Simulation summary

| Compound | Space group | System | Theory | Result |
|---|---|---|---|---|
| LiCrCl4 | Imma | at 300 K | r²SCAN+U | median speed (heat carriers along the best direction) 2.5 km/s; median lifetime (heat carriers along the best direction) 4.5 ps |
| Ca$_{6}$MnN$_{5}$ | P6$_{3}$/mcm, no. 193 | - | DFT-r2SCAN | energy above hull 0.0 meV/atom; cohesive energy 4.33 eV/atom; density 2.98 g/cm³ |